crystal & system & method & remark & result \\
\hline
Ge(001)-(2×1):H surface, apart from the reacting sites & reaction F* + H* → HF(g) (recombinative desorption) at neighbouring atoms of two dimers in one row (Ge-F and Ge-H), 2.56 nm² cell & transition-state theory on r²SCAN+rVV10 & this method missed its lab check on barriers; the products lie above the transition state & decadic logarithm of the kinetic constant for passing over the barrier, k in s⁻¹, at 300 °C -2.9; decadic logarithm of the kinetic constant for passing over the barrier, k in s⁻¹, at 400 °C -0.5; decadic logarithm of the kinetic constant for passing over the barrier, k in s⁻¹, at 500 °C 1.2 \\
surface decomposition of CHNH* to HCN* + H* on the Al termination of NiAl(100) & - & harmonic transition-state theory on r²SCAN+rVV10//rev-vdW-DF2 & the same calculation in rev-vdW-DF2 missed its lab check on barriers & log₁₀ of the forward rate constant k$_f$ (s⁻¹) at 200 °C -8.5; log₁₀ of the forward rate constant k$_f$ (s⁻¹) at 300 °C -4.6; log₁₀ of the forward rate constant k$_f$ (s⁻¹) at 400 °C -1.8; log₁₀(k_−1/s⁻¹), reverse step, per site with θ = 1 for each reacting adsorbate, T = 300 °C -2.0 \\
an extra Bi atom in amorphous Pd80Si20 & relaxed from the largest voids, mean over sites & DFT (r2SCAN) & a learned potential made the glass & Bader partial charge of bismuth at rest, not at the saddle point 0.67 e; V$_B$(Bi), relaxed site 19.3 Å³; local magnetic moment of Bi in the relaxed position 0 μ_B; relaxed NN distance around Bi 2.65 angstrom \\
gaseous ZrCl3(OAc) & name: (acetato)trichlorozirconium & binary-encounter-Bethe (BEB) theory on G0W0 levels//ωB97X-D3(BJ) & not checked against measurements & total electron-impact ionization cross section at 12 eV 0.0930 Å²; total electron-impact ionization cross section at 15 eV 2.45 Å²; total electron-impact ionization cross section at 20 eV 7.24 Å²; total electron-impact ionization cross section at 30 eV 14.1 Å²; total electron-impact ionization cross section at 50 eV 19.9 Å²; total electron-impact ionization cross section at 70 eV 21.3 Å² \\
bare Cu(111) & C atom (bonded to 2 H and 2 C; one of 2 alike) of intact adsorbed BuPO3H2, coverage 0.67 per nm² & PBEsol ΔSCF on r²SCAN+rVV10 geometries & not checked against measurements & core-level C 1s binding-energy shift (relative to C bonded to 2 H and 2 C in gaseous BuPO3H2, a mean over 2 such atoms, after adding the adsorbate-free surface's work function) -1.26 eV \\
a-InGaZnO$_4$ cooled at a rate of 3 × 10¹² K/s & O atom (of a hydroxyl; neighbours Zn at 2.00 Å (which has 3 O), In at 2.08 Å (6 O); H at 0.967 Å; 0.97 Å from the defect) at interstitial H (charge -1; as a hydroxyl; nearest metals Zn at 2.5 Å, In at 2.5 Å, Zn at 2.5 Å, In at 2.6 Å and Zn at 2.6 Å) & HSE06 ΔSCF on r²SCAN geometries & a learned potential made the glass; it may ionize in a larger cell; metals trap two of the electrons, and in HSE06 such forms are almost never as stable as charge +1; includes a lasting rearrangement of the glass; without the cell's charged background, about 0.2 eV higher per unit of positive charge & O 1s XPS binding energy shift vs. the mean over O atoms in the defect-free film 0.58 eV \\
W/o-Hf$_{0.5}$Zr$_{0.5}$O$_2$/W stack in short circuit ((001)-oriented Pca2_1 film, (110)-oriented metal) & 8 cation planes thick, ordered alloy, bcc W strained to fit the film, abrupt single-domain model, polarization counted from cubic fluorite, with 1/2 F added for each outermost cation at its top interface, polarized toward the top interface & PBEsol on r²SCAN+rVV10 geometries & the same calculation in HSE06 missed its lab check & Φ$_n$ (P pointing toward the interface) 1.88 eV \\
gas-phase dissociative electron attachment e⁻ + Ta(CH2SiMe3)Cl4 → Ta(CH2SiMe3)Cl3 + Cl⁻ & - & B2GP-PLYP-D3(BJ)//ωB97X-D3(BJ) & not checked against measurements & 0 K thermochemical threshold energy 0.52 eV \\
amorphous In-Ga oxide (In:Ga = 2:1) & In atom (bonded to 6 O at 2.13 to 2.43 Å), defect-free, quenched sample 8 & HSE06 on r²SCAN geometries & such values missed their lab check, which had only other elements; a learned potential made the glass & ¹¹⁵In nuclear quadrupole coupling constant (C_Q) 259 MHz \\
In-Ga-Zn oxide (amorphous, 1:3:6 metal atomic ratio) & Zn atom (with a share of the trapped electrons; neighbours O at 2.01, 2.04 and 2.08 Å; nearest metal Zn at 2.66 Å; 1.73 Å from the defect) at an O vacancy (charge 0; the missing O was bonded to 1 Ga and 3 Zn; nearest metals Zn at 1.7 Å, Zn at 1.7 Å, Zn at 1.9 Å, Ga at 2.1 Å and Ga at 3.3 Å) & DFT (r2SCAN) & a learned potential made the glass & sphere-projected s population difference for the same atom (defective minus defect-free) 0.07 \\
reaction Al(Me-amd)I* → AlI* + Me-amd* on Al/Cu-terminated η2-CuAl(001) (axes b < c < a) & Me-amd: N,N'-dimethylacetamidinate & harmonic transition-state theory on optB88-vdW//rev-vdW-DF2 & the same calculation in rev-vdW-DF2 missed its lab check on barriers; the saddle has no imaginary mode on a rigid slab & log₁₀ of the forward rate constant k$_f$ (s⁻¹) at 200 °C 3.3; log₁₀ of the forward rate constant k$_f$ (s⁻¹) at 300 °C 5.1; log₁₀ of the forward rate constant k$_f$ (s⁻¹) at 400 °C 6.5; log₁₀(k_−1/s⁻¹), reverse step, per site with θ = 1 for each reacting adsorbate, T = 300 °C 6.9 \\
gas-phase formation of RuO(CH$_3$O)F$_3$ and HF from RuOF$_4$ and CH$_3$OH by protonolysis & - & transition-state theory with Eckart tunneling on PW6B95-D3(BJ)//ωB97X-D3(BJ) & the same calculation in ωB97M-V missed its lab check on rates; overstated, as the saddle lies below the reactants & log₁₀[k$_∞$(100 °C)/(cm³ molec⁻¹ s⁻¹)] -14.0; log₁₀[k$_∞$(200 °C)/(cm³ molec⁻¹ s⁻¹)] -14.0; log₁₀[k$_∞$(300 °C)/(cm³ molec⁻¹ s⁻¹)] -14.0; log₁₀[k$_∞$(400 °C)/(cm³ molec⁻¹ s⁻¹)] -13.9 \\
Al(111)/wz-Al$_{0.67}$Sc$_{0.33}$N(0001)/Al(111) heterostructure under short-circuit conditions & 8 cation planes thick, ordered alloy with zigzag chains of the rarer cation, fcc Al strained to fit the film, abrupt single-domain model, polarized from bottom to top, with one N vacancy in the layer of cation plane 6 from the bottom, one per 55 Å², neutral cell & RPBE on r²SCAN+rVV10 geometries & not checked against measurements; an electrode reconstructed & uncorrected vacancy formation energy referenced to N$_2$ at 0 K 3.89 eV \\
H-capped Si$_{0.5}$Ge$_{0.5}$(100)-(2×1) surface (one H per dimer atom) to which 6.5 O per nm² have been added & recoil ejection of SiH from the surface, kick along the outward normal to the group SiH as a whole, which has 3 Si-O bonds to the surface and whose Si lies 1.21 Å below the highest atom, 1.22 nm² cell at 0 K, one trajectory after a recoil of 19.42 eV, the departing fragment being the kicked atoms with any ligands that hung on them, less any that have broken away & r²SCAN molecular dynamics & - & backward pull on the departing fragment at 4.81 fs 8.25 eV/Å; backward pull on the departing fragment at 9.77 fs 10.69 eV/Å; backward pull on the departing fragment at 16.8 fs 9.15 eV/Å; backward pull on the departing fragment at 25.07 fs 8.22 eV/Å; backward pull on the departing fragment at 47.26 fs 0.47 eV/Å \\
O vacancy near the interface of amorphous SiO$_2$ on monolayer MoS$_2$ & 3.2 Å into the amorphous SiO2 from interface 1, total charge +1, reaction: Si-H-Si → Si-Si + H on a nearby anion & r²SCAN+rVV10 + harmonic transition-state theory & one path at one site in one model; the products have a lower arrangement; only H's modes are counted; no tunnelling; not checked against measurements & k$_r$,H/k$_r$,D at 125 °C 4.3; k$_r$,H/k$_r$,D at 400 °C 2.5 \\
gaseous RuMe4 & name: tetramethylruthenium & binary-encounter-Bethe (BEB) theory on G0W0 levels//ωB97X-D3(BJ) & not checked against measurements & total electron-impact ionization cross section at 8 eV 0.0393 Å²; total electron-impact ionization cross section at 10 eV 0.622 Å²; total electron-impact ionization cross section at 12 eV 1.82 Å²; total electron-impact ionization cross section at 15 eV 4.32 Å²; total electron-impact ionization cross section at 20 eV 9.21 Å²; total electron-impact ionization cross section at 30 eV 15.6 Å² \\